First-principles data

At the HSE06 hybrid DFT level, Gd2CoAl4Ge2 (No. 139) shows an average DOS within approximately ±0.2 eV of the Fermi level of 0.199 states/eV per atom, a spin polarization near E_F of -3.23 % and a highest spin magnetic moment among all atomic sites of 7.111 Bohr magnetons. As measured, SnS2 (P-3m1) has an ionisation energy of 6.44 eV (single crystal, 300 K, slight surface contamination, possible band bending, XPS). At the PBEsol+D3(BJ) level, an isolated sheet of 2H-SnS2 (No. 164) (1 layer) shows a valence band maximum below the vacuum level of 6.79 eV. At the GGA-PBEsol level, the ScFeC2(100) surface (No. 129) (9.9 Å film) shows an average DOS within approximately ±0.2 eV of the Fermi level of 0.529 states/eV per atom, a spin polarization near E_F of -46.38 % and a highest spin magnetic moment among all atomic sites of 1.940 Bohr magnetons. At the r2SCAN meta-GGA level, BaYAgSSe2 (No. 63) shows an a-axis length of 4.241 angstrom, a b-axis lattice constant of 14.06 angstrom and a c-axis length of 10.49 angstrom.